β-Si3N4 (space group P63/m), C on Si's site next to interstitial O, charge -1, spin 1/2, about C1 symmetry, nucleus: N with 3 Si at 1.74 Å, 2.77 Å from the atom with the most spin / PBEsol on HSE06 geometries (remark: this charge is never the stable one) / isotropic ¹⁴N hyperfine coupling a 3.05 MHz / axial ¹⁴N hyperfine coupling b (A∥ = a + 2b) 3.61 MHz / quadrupole coupling eQVzz/h of ¹⁴N -1.82 MHz / net spin on the atom (in its Voronoi cell) 0.066 electrons
wurtzite AlN (space group P6$_3$mc), Al interstitial, charge +2, spin 1/2, about C3v symmetry, nucleus: N with 4 Al at 1.88 to 1.90 Å, 2.71 Å from the atom with the most spin, mean of 3 alike / r²SCAN on HSE06 geometries (remark: this charge is never the stable one; in a test radical the isotropic part was over 25% off the all-electron value) / isotropic ¹⁴N hyperfine coupling a 34.9 MHz / axial ¹⁴N hyperfine coupling b (A∥ = a + 2b) 3.83 MHz
sinoite (Si$_2$N$_2$O), Cu on the Si site, charge 0, spin 3/2, about C1 symmetry, nucleus: N with 2 Si at 1.75 to 1.77 Å and 1 Cu at 1.89 Å, 1.89 Å from the atom with the most spin / PBEsol on HSE06 geometries / isotropic ¹⁴N hyperfine coupling a 15.5 MHz / axial ¹⁴N hyperfine coupling b (A∥ = a + 2b) 4.77 MHz / quadrupole coupling eQVzz/h of ¹⁴N 1.02 MHz / net spin on the atom (in its Voronoi cell) 0.615 electrons
wurtzite GaN (space group P63mc), B on Ga's site next to B on Ga's site, charge +1, spin 1/2, about C1 symmetry, nucleus: N with 1 B at 1.60 Å and 2 Ga at 2.00 to 2.01 Å, with the most spin / DFT-HSE06 / isotropic ¹⁴N hyperfine coupling a 33.6 MHz / axial ¹⁴N hyperfine coupling b (A∥ = a + 2b) 38.6 MHz / quadrupole coupling eQVzz/h of ¹⁴N 4.01 MHz / field-gradient asymmetry η 0.31 / net spin on the atom (in its Voronoi cell) 0.831 electrons / net s spin on the atom (in its PAW sphere) 0.022 electrons
bixbyite In2O3 (space group Ia-3), N on O's site next to interstitial F, charge -1, spin 1/2, about C1 symmetry, nucleus: N with 3 In at 2.13 to 2.19 Å, part of the defect and with the most spin / DD-PBE0 on HSE06 geometries (remark: a lower, rearranged state exists) / isotropic ¹⁴N hyperfine coupling a 22.8 MHz / axial ¹⁴N hyperfine coupling b (A∥ = a + 2b) 36.9 MHz / quadrupole coupling eQVzz/h of ¹⁴N 5.29 MHz / net spin on the atom (in its Voronoi cell) 0.846 electrons
4H-SiC, defect pair of N in an interstitial position and N on the C site, 4H polytype, charge +1, spin 1/2, on the quasi-cubic site of C, about Cs symmetry, nucleus: N with 1 C at 1.38 Å and 2 Si at 1.67 to 1.72 Å, part of the defect, 1.38 Å from the atom with the most spin / DD-PBE0 on HSE06 geometries / isotropic ¹⁴N hyperfine coupling a -2.46 MHz / axial ¹⁴N hyperfine coupling b (A∥ = a + 2b) 4.34 MHz / quadrupole coupling eQVzz/h of ¹⁴N -3.35 MHz / net spin on the atom (in its Voronoi cell) 0.071 electrons
alpha-quartz SiO$_2$, defect pair of Sn on the Si site and N on the O site, charge 0, spin 1/2, about C1 symmetry, nucleus: N with 1 Si at 1.71 Å and 1 Sn at 1.99 Å, part of the defect and with the most spin / r²SCAN on HSE06 geometries (remark: in a test radical the isotropic part was over 25% off the all-electron value) / isotropic ¹⁴N hyperfine coupling a 48.8 MHz / axial ¹⁴N hyperfine coupling b (A∥ = a + 2b) 40.7 MHz
zinc-blende BN, N interstitial, charge 0, spin 1/2, about D2 symmetry, nucleus: N with 4 B at 1.53 to 1.58 Å, 2.24 Å from the atom with the most spin, mean of 4 alike / PBEsol on HSE06 geometries / isotropic ¹⁴N hyperfine coupling a 10.4 MHz / axial ¹⁴N hyperfine coupling b (A∥ = a + 2b) 2.30 MHz / quadrupole coupling eQVzz/h of ¹⁴N -0.57 MHz / net spin on the atom (in its Voronoi cell) 0.038 electrons
alpha-Al$_2$O$_3$, defect pair of N on the O site and C on the O site, charge +2, spin 1/2, about C1 symmetry, nucleus: N with 1 C at 1.41 Å and 4 Al at 1.92 to 2.25 Å, part of the defect, 1.41 Å from the atom with the most spin / r²SCAN on HSE06 geometries (remark: in a test radical the isotropic part was over 25% off the all-electron value) / isotropic ¹⁴N hyperfine coupling a 5.85 MHz / axial ¹⁴N hyperfine coupling b (A∥ = a + 2b) 7.39 MHz